{"formula": "AgCdSb", "sg": "F4̄3m", "case": "(100) facet", "xc": "r2SCAN+rVV10", "work function [eV]": 4.67}